Computed values

RuIrCuAl (P4mm), (110) surface, 4.0 Å film by DFT-PBEsol → work function φ 4.97 eV
TaMoFe4, film with its surfaces parallel to the (10-10) planes, ~8 Å thick by DFT-r2SCAN (remark: doubtful) → work function φ 4.41 eV
HfTaTi2Se8 (Cm), sheet, 1 layer by r²SCAN+SOC → work function φ 5.18 eV
HfAuIn (P-6m2), (11-20) surface, 11.7 Å film by DFT-r2SCAN → work function φ 4.42 eV